Computed values

Formula; System; Theory; Remark; Result
the aqueous oxidation of the Si-Si bond of SiH(OH)2-SiH3 (a cluster model of silicon) by ClO⁻; 3 further explicit waters, etchant at 1 mol/L, multistep oxidation; DLPNO-CCSD(T)/CBS//B3LYP-D4 plus ωB97M-V/SMD solvation; "this method missed its lab check; the change with temperature is unreliable; only the oxidant's O transfer was searched, and its Cl transfer may be much faster"; base-10 logarithm of the per-bond Eyring rate in s⁻¹ at 80 °C and an etchant concentration of 1 mol L⁻¹ 5.7
the aqueous cleavage of the Si-O bond of SiF3-OSi(NH2)3 (a cluster model of silicon oxynitride) by H3PO4; 3 further explicit waters, etchant at 1 mol/L, associative path; PBE0-D3(BJ)/SMD//B3LYP-D4; "this method missed its lab check; the change with temperature is unreliable"; "base-10 logarithm of the per-bond Eyring rate in s⁻¹ at 80 °C and an etchant concentration of 1 mol L⁻¹ 8.8; base-10 logarithm of the per-bond Eyring rate in s⁻¹ at 160 °C and an etchant concentration of 1 mol L⁻¹ 9.6"
aqueous reaction of HF2⁻ and NH4⁺ with Si(NH2)3-N(SiH3)2 (a model cluster for Si3N4) that breaks the Si–N bond; associative reaction path, 1 M etchant as a preformed complex, 3 added explicit waters; PBE0-D3(BJ)/SMD//B3LYP-D4; "this method missed its lab check; probably overstates the barrier, as another protonated group would leave first; a lower path may exist; ωB97M-V's Si-N barriers are far below those from measured etch rates"; log10(k_Eyring/s⁻¹) per bond at 25 °C with 1 mol/L pre-associated etchant -4.5
aqueous-phase reaction of F⁻ with Si(SiH3)(OH)2-SiH3 (Si cluster model) that breaks the Si-Si bond; with 2 extra explicit water molecules and 1 M etchant, via an associative route; PBE0-D3(BJ)/SMD//B3LYP-D4; "this method missed its lab check; the change with temperature is unreliable"; base-10 logarithm of the per-bond Eyring rate in s⁻¹ at 80 °C and an etchant concentration of 1 mol L⁻¹ 6.1